Simulation summary

- an O vacancy near the interface of amorphous Al2O3 on amorphous In3GaZn2O8, 2.0 Å into the amorphous Al2O3 from interface 1, at a site bonded to 2 Al + 1 In: HSE06 (remark: one site in one model; one charge is only metastable; a nearby site is lower; a lower state of another sort isn't counted; includes a wider rearrangement of the stack; not converged with the cell's size; a lower structure may be missing; this method missed its lab check; includes rebonding) ΔQ = (Σ m$_{i}$ ΔR_i²)^½ between charge states +2 and 0 43.0 amu^½ Å
- (21-30)-oriented 180° domain wall in ZnSe with the wurtzite structure, an IDB* with a kink every 2½ cells, whose step moves those kinks, at +3% biaxial strain across the polar axis: HSE06 on r2SCAN+rVV10 geometries (remark: not checked against measurements; small changes of the gap are unreliable) calculated E$_{gap}$ (of a single domain, on the supercell's k-mesh) 2.14 eV, calculated E$_{gap}$ (with the walls, on the supercell's k-mesh) 2.13 eV, VBM position relative to the single-domain VBM 0.03 eV, conduction-band edge shift relative to a single domain 0.01 eV
- Al$_{3}$V (space group I4/mmm), Al vacancy (Vac$_\text{Al}$), the 4d Al site, D022 structure: PBEsol + defect scattering theory (remark: not checked against measurements; only the initial slope, as a whole at.% may add far less; may not be converged with the cell's size) Δρ$_{0}$,avg/c in the dilute limit 122 μΩ cm per at.%
- the reaction Nb(CH3)2Cl* → Nb(CH3)Cl* + CH3* on Si-terminated NbSi2(10-12): harmonic transition-state theory on RPBE//rev-vdW-DF2 (remark: the surface itself rearranges) 200 °C forward rate constant, log10(k/s⁻¹) 8.9, 300 °C forward rate constant, log10(k/s⁻¹) 9.6, 400 °C forward rate constant, log10(k/s⁻¹) 10.1
- one Ta atom on substrate-free monolayer 1H-MoS$_{2}$ with one vacant Mo site, where it lands: r2SCAN+rVV10 (remark: this method missed its lab check) distance of the atom from the monolayer mid-plane 0.00 angstrom
- pseudomorphic Ti on Nb(110): PBEsol (remark: the same calculation in r2SCAN+rVV10 missed its lab check on wetting) energy change per atom on transferring metal from its unstrained bulk to monolayer 1 (negative when it wets) -0.09 eV, per-atom energy of added monolayer 2 with the unstrained bulk metal as zero -0.01 eV, per-atom energy of added monolayer 3 with the unstrained bulk metal as zero 0.07 eV, Δγ for the first monolayer, bulk-metal reference -0.19 J m-2, −E$_{ads}$ per atom for the first monolayer, relative to free atoms (positive = bound) 5.91 eV, E$_{buried}$ − E$_{overlayer}$ per film atom, for the first monolayer under the top substrate layer 0.15 eV
- H-terminated Si(100)-(2×1) (one H per dimer atom), etch step (*Si)2(*SiH)SiH + HCl(g) → (*Si)2SiHCl + *SiH2 (HCl breaking the Si-Si dimer bond; doped with As; As in place of a subsurface Si, two bonds from the site), 1.18 nm² cell: HSE06-D3(BJ)//r2SCAN+rVV10 (remark: not checked against measurements; a state is metallic, and so sensitive to the k-mesh; its electronic state is in doubt) binding energy of the reactant to the surface (negative if bound) -0.18 eV
- elementary step CH$_{2}$CN* + * → CH$_{2}$* + CN* on Si-terminated NiSi$_{2}$(111): r2SCAN+rVV10//rev-vdW-DF2 (remark: not checked against measurements) ΔE of reaction with adsorbates at infinite separation 0.68 eV
- surface reaction SiHF$_{2}$_ads → SiF$_{2}$_ads + H_ads on single-crystal W(110): optB88-vdW//rev-vdW-DF2 (remark: not checked against measurements) ΔE of reaction with adsorbates at infinite separation -0.11 eV
- amorphous In-Ga-Zn oxide (In:Ga:Zn = 4:1:1), 12 O atoms (those within 4 Å of the defect) at an O vacancy (charge 0; the missing O was bonded to 2 In and 2 Ga; nearest metals Ga at 1.5 Å, Ga at 1.7 Å, In at 2.3 Å, In at 2.4 Å and Ga at 3.4 Å): r2SCAN (remark: not checked against measurements; a learned potential made the glass; the structure isn't a minimum in HSE06) average defect-induced change in the initial-state O 1s binding energy of the same atoms 0.06 eV
- bare copper(111), MoCl5 adsorbed on a full inhibitor layer of 3-hexyne (bound by hexyne → C6H9* + ½ H2; 2.7 per nm²), 1.48 nm² cell, gas at 10 Pa: transition-state theory on optB88-vdW//r2SCAN+rVV10 (remark: not checked against measurements; with estimated vibrations) log₁₀ of the equilibrium fractional surface coverage of the undissociated molecule at 400 °C, reactions excluded -0.7
- Ga-Zn-O in the amorphous phase (Ga:Zn at. ratio 2:1), Ga atom (bonded to 4 O at 1.81 to 1.91 Å) (the higher in coupling of 2 such), defect-free, quenched sample 2: HSE06 on r2SCAN geometries (remark: such values missed their lab check; a learned potential made the glass) ⁷¹Ga quadrupole coupling constant (C_Q) 28.9 MHz
- ZrAl (space group Cmcm), 0.2 at.% excess Zr: r2SCAN + dilute-defect thermodynamics (remark: this method missed its lab check on diffusion in compounds; a lower path may exist) effective diffusion activation energy parallel to a at 300 °C, divacancy mechanism, including formation and migration terms 5.50 eV
- TiO$_{2}$ (anatase, (101) surface, no adsorbates), ordered monolayer of the phosphonic acid C8H19O3P (R-PO(OH)2 → RPO3H* + H*, R = octyl, H* on a surface anion), 3.45 molecules per nm², 2 per cell: r2SCAN+rVV10 on rev-vdW-DF2 geometries (remark: this kind of calculation missed its lab check; such changes were mostly too negative) ΔΦ (vacuum level shift, no band bending) -1.36 eV
- interstitial O near the interface of amorphous Al2O3 on amorphous InGa3Zn2O8, 1.6 Å into the amorphous InGa3Zn2O8 from interface 2, bonded to 1 O at charge +2, bonded to 2 Ga + 1 Zn at charge -2: HSE06 (remark: one site in one model; this method missed its lab check; includes rebonding) unrelaxed trap level (+1 → 0, initial-state geometry) above the valence band top of amorphous InGa$_{3}$Zn$_{2}$O$_{8}$ 3.49 eV, E(q = 0, geometry of q = +1) − E(q = 0, relaxed geometry) 1.93 eV, unrelaxed trap level (0 → +1, initial-state geometry) above the valence band top of amorphous InGa$_{3}$Zn$_{2}$O$_{8}$ 0.15 eV, E(q = +1, geometry of q = 0) − E(q = +1, relaxed geometry) 1.41 eV, ΔQ = (Σ m$_{i}$ ΔR_i²)^½ between charge states +1 and 0 6.1 amu^½ Å
- amorphous Al2O3, reaction Al-O + NH3 → Al-NH2 + H-O of one molecule with one Al-O bond, at one 1.83 Å bond picked for a low transition state, with the attacked Al bonded to 5 O, and the leaving O to 3 Al at angles of 118° and 148° to the bond: rev-vdW-DF2 on r2SCAN+rVV10 geometries (remark: not checked against measurements; a learned potential made the glass; other bonds change too; the search is unsure in glasses with a metal; includes a lasting rearrangement of the glass) encounter complex energy relative to the infinitely separated molecule and glass -0.29 eV